Simulation summary

The (110) surface of alpha-Fe (17.7 Å slab) was studied in DFT (r2SCAN), where its surface energy equals 2.51 J/m². Measurements on Fe (Im-3m) find a mean surface energy of 1.95 J/m².